Computed values

According to HISS, a (010)-oriented NbPtSi surface (space group Pnma, no. 62) (7.6 Å film) has a computed band gap of 0.00 eV.

At the PET-OMat-S (machine-learned potential) level, V4W3Mn (space group P4/mmm) shows a lowest Γ-point phonon frequency excluding acoustic modes (imaginary reported as negative) of 59.00 cm^-1.

According to DFT (PBEsol), MgZn2Al2 (space group I4/mmm) has an E<sub>f</sub> of -0.02 eV per atom.

According to DFT (r2SCAN), Sn<sub>Al</sub> (8-fold site) in LaPt<sub>4</sub>Al<sub>3</sub> (space group R-3m, no. 166) (1 in 21) has an electronic density of states near the Fermi level (within about 0.4 eV) of 0.272 states/eV per atom.

At the DFT (r2SCAN) level, Pd<sub>3</sub>Au<sub>3</sub>Ga<sub>2</sub> (space group P-62m, no. 189) shows an electronic density of states near the Fermi level (within about 0.2 eV) of 0.428 states/eV per atom.

At the DFT-LDA level, NpPd5Al2 (space group Fmmm) shows an electronic density of states near the Fermi level (within about 0.4 eV) of 1.198 states/eV per atom and a largest atomic spin magnetic moment of 3.246 Bohr magnetons.

According to hybrid DFT (HSE06), neutral Al<sub>Ti</sub> (6-fold site) in Ti<sub>3</sub>Ta<sub>2</sub>Al<sub>2</sub>C<sub>3</sub> (space group R-3m, no. 166) (40-atom cell) has an electronic density of states near the Fermi level (within about 0.4 eV) of 0.232 states/eV per atom.

At the BEEF-vdW level, Cl<sub>S</sub> in Ga<sub>2</sub>SeS (space group R-3m, no. 166) (1 in 8) (remark: doubtful: the moment doesn't fit the electron count, so bands are partly filled on this k-mesh) shows a total magnetization of the cell of 0.556 Bohr magnetons and a largest atomic spin magnetic moment of 0.061 Bohr magnetons.

According to hybrid DFT (HSE06), Ti<sub>2</sub>In (space group I4/mmm, no. 139) has a volume of 18.2 Å³/atom.

According to DFT (r2SCAN), Lu<sub>Y</sub> (next to 4 Pt and 8 Si) in Y<sub>2</sub>PtSi<sub>3</sub> (space group Fmmm, no. 69) (1 in 8) has a unit-cell parameter a of 8.077 Å, a length of lattice vector b of 8.211 Å, a cell length c of 14.02 Å, an average distance from the dopant site to its 12 nearest neighbors of 3.095 Å and a change in cell volume per atom of -0.635 %.

At the DFT (PBEsol) level, Zn<sub>Au</sub> (next to 7 In and 1 Sb) in Au<sub>3</sub>In<sub>4</sub>Sb<sub>2</sub> (space group P3m1, no. 156) (1 in 12) shows an electronic density of states near the Fermi level (within about 0.4 eV) of 0.358 states/eV per atom.

According to DFT (r2SCAN), a (110)-oriented La<sub>3</sub>Ga<sub>2</sub>Ge<sub>4</sub> surface (space group C2/m, no. 12) (12.0 Å film) has a workfunction of 3.52 eV.

According to DFT (r2SCAN), Ti<sub>4</sub>Fe<sub>5</sub>Ga (space group P4/mmm, no. 123) has an E<sub>f</sub> of -0.19 eV per atom.

At the HISS level, a two-dimensional crystal of 4H-AgI (4 layers) shows a conduction-band effective mass of 0.29 m0.

At the DFT (r2SCAN) level, HfZr<sub>4</sub>Zn (space group P4/mmm, no. 123) shows a unit-cell parameter a of 3.223 Å, a cell length c of 12.50 Å, a density ρ of 7.784 g cm⁻³, a mean distance to the closest neighbouring atom of 3.042 Å and a minimum distance between any two atoms of 2.906 Å.

At the MGGAC level, RbNdS2 (space group R-3m) shows a magnetic moment of 0.75 μ_B/atom.

At the MS1 level, the (101) surface of Ti2Ni (space group I4/mmm) (14.2 Å film) (remark: doubtful: it includes the strain energy of another functional's geometry) shows a specific surface energy of 2.42 J m-2.

At the PET-MAD-S 1.6 (machine-learned potential) level, Si<sub>Al</sub> in FePdAl<sub>2</sub> (space group P4/mmm, no. 123) (1 in 16) shows a ΔE<sub>sub</sub> of 0.09 eV.

According to DFT (r2SCAN), LiBa<sub>2</sub>AlS<sub>4</sub> (space group P2<sub>1</sub>/m, no. 11) has a computed band gap of 2.68 eV.

At the DFT (r2SCAN) level, a (0001)-oriented EuCd<sub>2</sub>Sb<sub>2</sub> surface (space group P-3m1, no. 164) (22.3 Å film) (remark: doubtful) shows an electronic density of states near the Fermi level (within about 0.2 eV) of 0.464 states/eV per atom.

At the DFT (r2SCAN) level, Nb3FeCu (space group Fmmm) shows a unit-cell parameter a of 5.270 Å, a length of lattice vector b of 8.503 Å, a cell length c of 14.20 Å, a density ρ of 8.313 g cm⁻³, a mean distance to the closest neighbouring atom of 2.455 Å and an average distance from Cu to the nearest atom of 2.209 Å.

At the hybrid DFT (HSE06) level, Mg<sub>2</sub>TiRh<sub>4</sub>In (space group P4/mmm, no. 123) shows an electronic density of states near the Fermi level (within about 0.4 eV) of 0.209 states/eV per atom.

At the r2SCAN+D4 level, a (11-20)-oriented SrCuO<sub>6</sub>I surface (space group P312, no. 149) (7.7 Å film) (remark: doubtful: it includes the strain energy of another functional's geometry) shows a specific surface energy of 1.32 J m-2.

According to hybrid DFT (HSE06), a (100)-oriented Be<sub>4</sub>CdTe<sub>5</sub> surface (space group I-4m2, no. 119) (6.1 Å film) has a computed E<sub>g</sub>^dir of 2.265 eV.